First-principles data

NiScC$_{2}$ (P4/nmm, #129), (100) face, 6.7 Å film | GGA-PBEsol | mean density of states in a window of roughly ±0.2 eV centred on E$_{F}$: 0.499 states/eV per atom
Co8Pt3 (C2/m), (100) surface, 11.7 Å film | vdW-DF2 | mean density of states in a window of roughly ±0.2 eV centred on E$_{F}$: 1.269 states/eV per atom | spin polarisation in the vicinity of the Fermi level: -69.01 % | largest on-site spin moment: 1.931 μ_B
CoIr$_{4}$ (I4/m, #87), (110) face, 12.6 Å film | SCAN+rVV10 | mean density of states in a window of roughly ±0.2 eV centred on E$_{F}$: 0.965 states/eV per atom | spin polarisation in the vicinity of the Fermi level: -5.72 % | largest on-site spin moment: 1.792 μ_B
Pt$_{3}$Te$_{8}$ (R$\bar{3}$, #148), (0001) face, 10.8 Å film | HISS | mean density of states in a window of roughly ±0.2 eV centred on E$_{F}$: 0.306 states/eV per atom
TaWMoSi6 (I4mm), (110) surface, 4.5 Å film | rev-vdW-DF2 | mean density of states in a window of roughly ±0.2 eV centred on E$_{F}$: 0.696 states/eV per atom
MnFeNiGa (F-43m), (110) surface, 4.0 Å film | PBEsol+SOC | mean density of states in a window of roughly ±0.2 eV centred on E$_{F}$: 1.265 states/eV per atom | largest on-site spin moment: 3.631 μ_B | highest atom-resolved orbital moment m$_{L}$ in absolute value: 0.075 μ_B
AlAuTa (P4/nmm, #129), (100) face, 8.5 Å film | TASK | mean density of states in a window of roughly ±0.2 eV centred on E$_{F}$: 0.485 states/eV per atom
VNb$_{5}$ (C2/m, #12), (100) face, 19.4 Å film | r2SCAN+SOC | mean density of states in a window of roughly ±0.2 eV centred on E$_{F}$: 1.292 states/eV per atom